formula & space group & theory & result \\
\hline
tetragonal ZrNbW$_{6}$ & P4/mmm & DFT-r2SCAN & absolute value of eQV_zz/h at the niobium nucleus 5.33 MHz; highest pure quadrupole resonance frequency of niobium 0.889 MHz \\
trigonal SrMgRu$_{2}$O$_{8}$ & P$\bar{3}$m1 & DFT-r2SCAN & absolute value of eQV_zz/h at the magnesium nucleus 2.21 MHz; highest pure quadrupole resonance frequency of magnesium 0.662 MHz; electric field gradient V$_{zz}$ at Ru 4.18 ×10²¹ V/m²; asymmetry parameter η of the Ru EFG tensor 0.02; absolute value of eQV_zz/h at the ruthenium nucleus 46.5 MHz; highest pure quadrupole resonance frequency of ruthenium 13.9 MHz \\
rhombohedral Mg$_{2}$Al$_{3}$MoS$_{8}$ & R$\bar{3}$m & DFT-r2SCAN & absolute value of eQV_zz/h at the aluminum nucleus 0.928 MHz; highest pure quadrupole resonance frequency of aluminum 0.248 MHz; electric field gradient V$_{zz}$ at Mo -2.17 ×10²¹ V/m²; asymmetry parameter η of the Mo EFG tensor 0.00; absolute value of eQV_zz/h at the molybdenum nucleus 1.15 MHz; highest pure quadrupole resonance frequency of molybdenum 0.346 MHz \\
Gd6MoO12 & R-3 & DFT-r2SCAN & absolute value of eQV_zz/h at the molybdenum nucleus 3.24 MHz; highest pure quadrupole resonance frequency of molybdenum 0.972 MHz \\
NaSrTiF6 & P212121 & r2SCAN+U & absolute value of eQV_zz/h at the strontium nucleus 13.8 MHz; highest pure quadrupole resonance frequency of strontium 2.23 MHz; electric field gradient V$_{zz}$ at Ti 6.79 ×10²¹ V/m²; asymmetry parameter η of the Ti EFG tensor 0.26; absolute value of eQV_zz/h at the titanium nucleus 40.5 MHz; highest pure quadrupole resonance frequency of titanium 8.62 MHz \\
BaNi6B4 & P-3m1 & DFT-r2SCAN & absolute value of eQV_zz/h at the nickel nucleus 6.86 MHz; highest pure quadrupole resonance frequency of nickel 3.81 MHz \\
orthorhombic NaCuPaS$_{3}$ & Cmcm & DFT-r2SCAN & absolute value of eQV_zz/h at the copper nucleus 3.32 MHz; highest pure quadrupole resonance frequency of copper 1.68 MHz \\
orthorhombic ZrAgZnIn & Pmmm & DFT-r2SCAN & absolute value of eQV_zz/h at the indium nucleus 287 MHz; highest pure quadrupole resonance frequency of indium 47.8 MHz \\
Rb2KVF6 & C2/m & r2SCAN+U & absolute value of eQV_zz/h at the potassium nucleus 0.962 MHz; highest pure quadrupole resonance frequency of potassium 0.529 MHz; electric field gradient V$_{zz}$ at V 8.50 ×10²¹ V/m²; asymmetry parameter η of the V EFG tensor 0.19; absolute value of eQV_zz/h at the vanadium nucleus 10.7 MHz; highest pure quadrupole resonance frequency of vanadium 2.28 MHz \\
tetragonal Bi$_{2}$MgO$_{4}$ & P4$_{2}$/mbc & DFT-r2SCAN & absolute value of eQV_zz/h at the magnesium nucleus 2.35 MHz; highest pure quadrupole resonance frequency of magnesium 0.683 MHz \\
monoclinic C$_{2}$H$_{7}$ClN$_{4}$S & P2$_{1}$/c & r2SCAN+rVV10 & absolute value of eQV_zz/h at the chlorine nucleus 3.74 MHz; highest pure quadrupole resonance frequency of chlorine 2.06 MHz \\
tetragonal Sc$_{2}$Rh$_{5}$ZnSi$_{2}$ & P4/mbm & DFT-r2SCAN & absolute value of eQV_zz/h at the zinc nucleus 2.18 MHz; highest pure quadrupole resonance frequency of zinc 0.654 MHz; electric field gradient V$_{zz}$ at Si -1.66 ×10²¹ V/m²; asymmetry parameter η of the Si EFG tensor 0.30 \\